1. amorphous InGaO_x (In/Ga = 3/1), O atom (bonded to 4 In; 3.18 Å from the defect) at interstitial H (charge -1; as a hydroxyl; nearest metals In at 2.4 Å, In at 2.6 Å, In at 2.8 Å, In at 2.8 Å and In at 3.5 Å): LAK on r²SCAN geometries (remark: such values missed their lab check; a learned potential made the glass; it may ionize in a larger cell; metals trap two of the electrons, and in HSE06 such forms are almost never as stable as charge +1; includes a lasting rearrangement of the glass; the sign means little, as η is near 1) nuclear quadrupole coupling constant C_Q of ¹⁷O 1.26 MHz
2. amorphous InGaO_x (In/Ga = 2/1), O atom (bonded to 2 In and 1 Ga at 1.82 to 2.14 Å), defect-free, quenched sample 5: r²SCAN with semicore states (remark: such values missed their lab check; a learned potential made the glass) nuclear quadrupole coupling constant C_Q of ¹⁷O 4.95 MHz
3. amorphous In-Zn oxide (In:Zn = 1:5), O atom (bonded to 2 In and 2 Zn at 1.98 to 2.29 Å), defect-free, quenched sample 5: r²SCAN with semicore states (remark: such values missed their lab check; a learned potential made the glass) nuclear quadrupole coupling constant C_Q of ¹⁷O -2.84 MHz
4. low-density a-InGaZnO₄ (ρ = 4.75 g/cm³), O atom (bonded to 2 In and 1 Ga; to 2 In, 1 Ga and 1 Zn without the defect; 2.77 Å from the defect) at an O vacancy holding one H (charge -1; as H on metal; the missing O was bonded to 2 In, 1 Ga and 1 Zn; nearest metals In at 1.7 Å, Ga at 2.0 Å, In at 2.4 Å, Zn at 2.7 Å and Zn at 3.4 Å): LAK on r²SCAN geometries (remark: such values missed their lab check; a learned potential made the glass; it may ionize in a larger cell; metals trap two of the electrons, and in HSE06 such forms are almost never as stable as charge +1) nuclear quadrupole coupling constant C_Q of ¹⁷O 3.16 MHz
5. Ga₂O₃ in the amorphous phase, O atom (bonded to 3 Ga; 2.67 Å from the defect) (the lower in coupling of 2 such) at an O vacancy holding two H (charge 0; as two H on metals; the missing O was bonded to 3 Ga; nearest metals Ga at 1.8 Å, Ga at 1.9 Å, Ga at 2.0 Å, Ga at 2.8 Å and Ga at 3.2 Å): r²SCAN (remark: such values missed their lab check; a learned potential made the glass) nuclear quadrupole coupling constant C_Q of ¹⁷O 4.85 MHz, asymmetry η_Q of the quadrupole coupling tensor 0.55
6. amorphous multicomponent oxide with In, Ga and Zn cations in a mole ratio of 3:2:1, O atom (bonded to 1 In and 2 Ga; 2.80 Å from the defect) at an O vacancy holding two H (charge +2; as one H on metal and a hydroxyl; the missing O was bonded to 3 In and 1 Ga; nearest metals In at 2.1 Å, In at 2.2 Å, Ga at 2.4 Å, In at 2.4 Å and Ga at 3.7 Å): LAK on r²SCAN geometries (remark: such values missed their lab check; a learned potential made the glass) nuclear quadrupole coupling constant C_Q of ¹⁷O 3.76 MHz
7. amorphous GaZnO_x (Ga/Zn = 5/1), O atom (bonded to 3 Ga; 3.27 Å from the defect) at an O vacancy holding one H (charge -1; as H on metal; the missing O was bonded to 2 Ga and 1 Zn; nearest metals Ga at 1.4 Å, Ga at 1.8 Å, Zn at 2.8 Å, Ga at 3.2 Å and Ga at 3.3 Å): LAK on r²SCAN geometries (remark: such values missed their lab check; a learned potential made the glass; metals trap two of the electrons) nuclear quadrupole coupling constant C_Q of ¹⁷O 4.27 MHz
8. amorphous multicomponent oxide with In, Ga and Zn cations in a mole ratio of 1:1:4, O atom (bonded to 1 In, 1 Ga and 1 Zn at 1.83 to 2.09 Å), defect-free, quenched sample 6: r²SCAN with semicore states (remark: such values missed their lab check; a learned potential made the glass) nuclear quadrupole coupling constant C_Q of ¹⁷O 5.44 MHz
9. amorphous multicomponent oxide with In, Ga and Zn cations in a mole ratio of 5:1:6, O atom (bonded to 2 In and 2 Zn at 1.95 to 2.16 Å), defect-free, quenched sample 5: r²SCAN with semicore states (remark: such values missed their lab check; a learned potential made the glass) nuclear quadrupole coupling constant C_Q of ¹⁷O 0.76 MHz
10. amorphous multicomponent oxide with In, Ga and Zn cations in a mole ratio of 5:1:3, O atom (bonded to 2 In and 2 Zn at 1.93 to 2.15 Å), defect-free, quenched sample 5: LAK on r²SCAN geometries (remark: such values missed their lab check; a learned potential made the glass) nuclear quadrupole coupling constant C_Q of ¹⁷O 2.74 MHz
11. amorphous InGaO_x (In/Ga = 1/1), O atom (bonded to 1 In and 2 Ga at 1.83 to 2.08 Å), defect-free, quenched sample 6: LAK on r²SCAN geometries (remark: such values missed their lab check; a learned potential made the glass) nuclear quadrupole coupling constant C_Q of ¹⁷O 5.11 MHz
12. amorphous GaZnO_x (Ga/Zn = 1/1), O atom (bonded to 1 Ga and 3 Zn; 2.89 Å from the defect) at interstitial H (charge +1; as a hydroxyl; nearest metals Zn at 2.4 Å, Zn at 2.4 Å, Zn at 2.4 Å, Zn at 2.7 Å and Ga at 2.7 Å): r²SCAN (remark: such values missed their lab check; a learned potential made the glass) nuclear quadrupole coupling constant C_Q of ¹⁷O 3.61 MHz, asymmetry η_Q of the quadrupole coupling tensor 0.72